Calculated properties

With r²SCAN, we obtain for Ti3PtC2 (P63/mmc) a perceptual lightness L* of 78, a colour parameter a* of 1, a CIELAB b* of 9 and a CIELAB chroma of 9.
Calculations on PtRhRuV (Pmmm, no. 47) with r²SCAN yield a perceptual lightness L* of 88, a colour parameter a* of -1, a CIELAB b* of -1 and a CIELAB chroma of 2.
With r²SCAN, we obtain for Ge5Se4S (C2/m) a perceptual lightness L* of 88, a colour parameter a* of -6, a CIELAB b* of 0.00 and a CIELAB chroma of 6.
Calculations on CrFe2GaC (P4/mmm) with r²SCAN yield a perceptual lightness L* of 74, a colour parameter a* of 2, a CIELAB b* of 4 and a CIELAB chroma of 4.
Calculations on Nb11Ru (Immm, no. 71) with r²SCAN yield a perceptual lightness L* of 83, a colour parameter a* of -1, a CIELAB b* of 3 and a CIELAB chroma of 3.
Calculations on Al3La2Zn5 (Ibam, no. 72) with r²SCAN yield a perceptual lightness L* of 79, a colour parameter a* of 1, a CIELAB b* of -1 and a CIELAB chroma of 1.
Calculations on CuGeY2 (Amm2, no. 38) with r²SCAN yield a perceptual lightness L* of 74, a colour parameter a* of -2, a CIELAB b* of 10 and a CIELAB chroma of 10.
With r²SCAN, we obtain for AgY3Zn8 (R3m, no. 160) a perceptual lightness L* of 82, a colour parameter a* of 4, a CIELAB b* of 4 and a CIELAB chroma of 5.